{"compound": "Hf₂PtS₅Se", "system": "2D sheet", "method": "DFT-PBE", "remark": "doubtful", "electron affinity (EA) [eV]": 4.83}
{"compound": "W₂MoS₆", "system": "2D sheet, uniaxial strain ε_yy = +2.4%, y in-plane and ⊥ shortest lattice vector", "method": "DFT-PBE", "electron affinity (EA) [eV]": 4.05}
{"compound": "gallium monosulfide", "system": "2D sheet, both in-plane lattice constants changed by +1.2%", "method": "HSE06@PBE", "electron affinity (EA) [eV]": 3.83}
{"compound": "ZrSn₃S₈", "system": "2D sheet", "method": "DFT (r2SCAN)", "electron affinity (EA) [eV]": 5.84}
{"compound": "HfTiSe4", "system": "sheet, +2.25% biaxial strain in its plane", "method": "DFT-PBE", "electron affinity (EA) [eV]": 5.34}
{"compound": "Bi₄S₃Te₃", "system": "2D sheet", "method": "PBE+D4", "electron affinity (EA) [eV]": 4.86}
{"compound": "HfSn₂S₅Se", "system": "2D sheet", "method": "DFT-PBEsol", "remark": "doubtful", "electron affinity (EA) [eV]": 5.62}
{"compound": "Hf2Zr2Se3S5", "system": "sheet, +3% biaxial strain in its plane", "method": "DFT-PBE", "electron affinity (EA) [eV]": 5.12}
{"compound": "copper tungsten sulfide", "system": "2D sheet", "method": "rev-vdW-DF2", "electron affinity (EA) [eV]": 4.16}
{"compound": "HfZrS2Se2", "system": "sheet", "method": "WC", "electron affinity (EA) [eV]": 5.46}
{"compound": "WMoSe₄", "system": "2D sheet, both in-plane lattice constants changed by +2%", "method": "DFT (r2SCAN)", "electron affinity (EA) [eV]": 4.19}
{"compound": "PbCdBr4", "system": "sheet", "method": "DFT-PBEsol", "electron affinity (EA) [eV]": 3.74}
{"compound": "GeSn₃O₄", "system": "2D sheet", "method": "SCAN", "remark": "doubtful", "electron affinity (EA) [eV]": 2.85}
{"compound": "BiSbSeTe2", "system": "sheet", "method": "DFT-PBE", "electron affinity (EA) [eV]": 4.57}
{"compound": "NbOBrI", "system": "sheet, +0.75% biaxial strain in its plane", "method": "DFT-PBEsol", "electron affinity (EA) [eV]": 4.76}
{"compound": "In₈Te₄Se₃S", "system": "2D sheet, both in-plane lattice constants changed by +0.75%", "method": "DFT-PBEsol", "remark": "doubtful", "electron affinity (EA) [eV]": 4.29}
{"compound": "indium(II) selenide", "system": "2D sheet", "method": "HSE06@PBE", "electron affinity (EA) [eV]": 4.04}
{"compound": "Hf₂ZrTi₂S₁₀", "system": "2D sheet, uniaxial strain ε_yy = +1%, y in-plane and ⊥ shortest lattice vector", "method": "DFT-PBEsol", "electron affinity (EA) [eV]": 5.55}
{"compound": "In₂TeSe", "system": "2D sheet, both in-plane lattice constants changed by +1.5%", "method": "DFT-PBEsol", "remark": "doubtful", "electron affinity (EA) [eV]": 4.34}
{"compound": "diantimony trisulfide", "system": "2D sheet, both in-plane lattice constants changed by -2%", "method": "DFT-PBE", "electron affinity (EA) [eV]": 4.68}
{"compound": "NbMo2ReS8", "system": "sheet", "method": "RPBE", "electron affinity (EA) [eV]": 4.31}
{"compound": "NiO₈Cl₂", "system": "2D sheet, both in-plane lattice constants changed by -0.5%", "method": "DFT-PBEsol", "electron affinity (EA) [eV]": 6.26}
{"compound": "PbTiBr₆", "system": "2D sheet, uniaxial strain of +0.8% parallel to the shortest primitive vector", "method": "hybrid DFT (HSE06)", "electron affinity (EA) [eV]": 4.79}
{"compound": "molybdenum(IV) selenide", "system": "2D sheet", "method": "DFT-PBE", "electron affinity (EA) [eV]": 3.86}
{"compound": "ZrSSe", "system": "2D sheet", "method": "DFT (LDA)", "electron affinity (EA) [eV]": 5.52}
{"compound": "indium(II) sulfide", "system": "2D sheet, uniaxial strain of +4.5% parallel to the shortest primitive vector", "method": "DFT-PBEsol", "electron affinity (EA) [eV]": 4.68}
{"compound": "AlPS4", "system": "sheet", "method": "hybrid DFT (HSE06)", "electron affinity (EA) [eV]": 3.67}
{"compound": "CrAsS₄", "system": "2D sheet, both in-plane lattice constants changed by +1.5%", "method": "DFT (r2SCAN)", "remark": "not the ground state", "electron affinity (EA) [eV]": 5.56}
{"compound": "GeBi2Te4", "system": "sheet", "method": "DFT-PBEsol", "remark": "doubtful", "electron affinity (EA) [eV]": 4.82}
{"compound": "LaOBiS₂", "system": "2D sheet, both in-plane lattice constants changed by +3%", "method": "RPBE", "electron affinity (EA) [eV]": 4.38}
{"compound": "In3GaTe4", "system": "sheet", "method": "PBEsol+D3", "electron affinity (EA) [eV]": 4.23}
{"compound": "SnPtTe₄", "system": "2D sheet, both in-plane lattice constants changed by +1.2%", "method": "HSE03", "electron affinity (EA) [eV]": 4.90}